{"compound": "Co5Fe (10-10)", "space_group": "P-3m1", "system": "13.6 Å thick film", "method": "r²SCAN", "remark": "doubtful: the cells may differ in a second way, such as a distortion that only some of them made, so their differences needn't come from the stated change", "net moment [μB/atom]": 1.9}
{"compound": "CrS5SeTa2", "space_group": "Cm", "system": "free-standing 2D crystal, 1L", "method": "r2SCAN+D3(BJ)", "net moment [μB/atom]": 0.2}
{"compound": "Co2Rh7 (10-10)", "space_group": "P-31m", "system": "7.9 Å thick film", "method": "r²SCAN", "remark": "not the ground state", "net moment [μB/atom]": 0.9}
{"compound": "FeNiSe4", "space_group": "C2/m", "system": "free-standing 2D crystal, 1L", "method": "r²SCAN", "net moment [μB/atom]": 0.3}
{"compound": "SmFeO3", "space_group": "Pnma", "system": "(100) surface, 10.6 Å film", "method": "GGA-PBEsol", "remark": "doubtful: the cells may differ in a second way, such as a distortion that only some of them made, so their differences needn't come from the stated change", "net moment [μB/atom]": 1.2}
{"compound": "LaFe2Si", "space_group": "R3m", "system": "(11-20) surface, 3.9 Å film", "method": "r²SCAN", "net moment [μB/atom]": 1.2}
{"compound": "Ti3Co2Cu", "space_group": "P-3m1", "method": "LDA", "net moment [μB/atom]": 0.0}
{"compound": "Ge2NiPd2V (001)", "space_group": "P21/m", "system": "14.4 Å thick film", "method": "GGA-PBEsol", "net moment [μB/atom]": 0.2}
{"compound": "O3VZn (001)", "space_group": "Pnma", "system": "7.5 Å thick film", "method": "HSEsol", "net moment [μB/atom]": 0.2}
{"compound": "Al2Cu2Ni", "system": "(0001)-oriented film, ~10 Å thick, indexed on the ordered crystal's axes, outermost Al replaced by Mg", "method": "r²SCAN", "net moment [μB/atom]": 0.0}
{"compound": "ScTi4In5", "space_group": "P4/mmm", "system": "(110) surface, 8.5 Å film", "method": "GGA-PBEsol", "remark": "doubtful", "net moment [μB/atom]": 0.1}
{"compound": "Co4Fe", "space_group": "I4/m", "method": "TASK", "net moment [μB/atom]": 2.2, "measured": "Fe0.2Co0.8 (alloy): saturation moment per atom = 1.95 μB"}
{"compound": "MoSe6VW", "space_group": "Cm", "system": "free-standing 2D crystal, 2 monolayers", "method": "BEEF-vdW", "net moment [μB/atom]": 0.1}
{"compound": "MnAsSeS3", "space_group": "P-1", "method": "rev-vdW-DF2", "net moment [μB/atom]": 0.3}
{"compound": "Cr2S4Zr (001)", "space_group": "C2/m", "system": "5.4 Å thick film", "method": "LDA", "net moment [μB/atom]": 0.5}
{"compound": "CrSbS3", "space_group": "Pnma", "system": "(001) surface, 18.8 Å film", "method": "GGA-PBEsol", "net moment [μB/atom]": 0.6}